Computed values

We ran r2SCAN+U on angelellite (Fe4O3(AsO4)2) (at 600 K) and found that its cubic force at classical thermal amplitudes (% of harmonic) is 22, its percent 4-phonon contribution to τ⁻¹ of heat-carrying phonons is 10 and its percentage contribution of tunneling to thermal conductivity is 20.

When RbVBr3 (space group P63/mmc) is calculated with r2SCAN+U+rVV10 and HSE06, the electronic contribution to the dielectric constant is 3.23, the ionic contribution to the dielectric constant is 4.22, the refraction index is 1.80, the refractive index anisotropy (Δn) is 0.094, the optical reflectivity at photon energies below Eg is 0.081 and the optical polarizability is 15.1 Å³ per formula unit.

We ran r²SCAN on Hf4AlC3 (space group P63/mmc) and found that its max. phonon frequency is 684 1/cm, its first moment of the normalized phonon density of states is 319 1/cm, its Debye temperature ΘD based on the mean phonon frequency ⟨ω⟩ is 613 K, its width of the widest forbidden frequency range between phonon bands is 125 1/cm, its phonon zero-point energy EZP is 59.4 meV/atom and its isochoric specific heat capacity (298 K) is 0.204 kJ/(kg K).

We ran r2SCAN+rVV10 on ZnSb2F12 (zinc hexafluoroantimonate) (space group No. 2) and found that its relative change in cell parameter a (%) for a relative volume change of 1% is 0.39, its Δb/b (%) per 1% ΔV/V is 0.20 and its % change in c per 1% change in cell volume is 0.44.

When Cs2Cr2USe6 (space group No. 12) (at 600 K) is calculated with r2SCAN+rVV10, the median heat-carrier MFP is 9.0 nm, the median group velocity vg of the heat carriers is 1.7 km/s and the median lifetime of heat-carrying phonons is 4.7 ps.

We ran r2SCAN + SOC on p-type transport in ordered Cd0.5Zn0.5O (space group No. 31) (remark: The undoped crystal's own electrons and holes change the coefficient by 10 μV/K or more up to 10¹⁹ per cm³ at 600 K and up to 10²⁰ at 900 K, and the second set's often at heavier doping and lower temperature too. Those values, of which some even have their sign reversed, hang on the gap, and on giving electrons and holes the same relaxation time. r2SCAN usually makes a gap too narrow. HSE06 gives these bands a gap of 1.47 eV) and found that its absolute Seebeck coefficient S(T = 900 K) at doping level N = 1e+18 cm⁻³ is -157 μV K⁻¹, its absolute Seebeck coefficient S(T = 900 K) at doping level N = 1e+19 cm⁻³ is -43 μV K⁻¹, its absolute Seebeck coefficient S(T = 900 K) at doping level N = 1e+20 cm⁻³ is 373 μV K⁻¹ and its absolute Seebeck coefficient S(T = 900 K) at doping level N = 1e+21 cm⁻³ is 220 μV K⁻¹.

We ran r2SCAN+U on AgCrF5 (space group No. 12) and found that its minimum Cr–F interatomic distance is 1.89 angstrom and its minimum Ag–F interatomic distance is 2.08 angstrom.

When Ga2SnTe (space group No. 122) is calculated with HSE06 + SOC, the intrinsic Seebeck coefficient along the a axis at 300 K is -736 μV K⁻¹, the intrinsic Seebeck coefficient along the a axis at 600 K is -369 μV K⁻¹, the intrinsic Seebeck coefficient along the a axis at 900 K is -278 μV K⁻¹, the intrinsic Seebeck coefficient along the c axis at 300 K is -747 μV K⁻¹, the intrinsic Seebeck coefficient along the c axis at 600 K is -371 μV K⁻¹ and the intrinsic Seebeck coefficient along the c axis at 900 K is -279 μV K⁻¹.

When rhombohedral lithium titanium phosphate is calculated with r²SCAN, the average second-order on-site IFC of Li atoms is 21 N/m, the average second-order on-site IFC of Ti atoms is 398 N/m, the average second-order on-site IFC of P atoms is 981 N/m and the average second-order on-site IFC of O atoms is 351 N/m.

When ordered BeGeAs0.5P1.5 (space group No. 5) is calculated with r²SCAN, the average phonon frequency of the Be atoms is 505 1/cm, the average phonon frequency of the Ge atoms is 204 1/cm, the average phonon frequency of the As atoms is 191 1/cm and the average phonon frequency of the P atoms is 315 1/cm.

When BaV(PO4)2 (space group No. 12) is calculated with HSE06, the electronic contribution to the dielectric constant is 3.28, the refraction index is 1.81, the refractive index anisotropy (Δn) is 0.124, the optical reflectivity at photon energies below Eg is 0.083 and the optical polarizability is 16.8 Å³ per formula unit.

When Zn2FeV3O8 (space group R-3m) is calculated with r2SCAN+U (remark: without LO-TO splitting), the top zone-centre optical mode is 696 1/cm.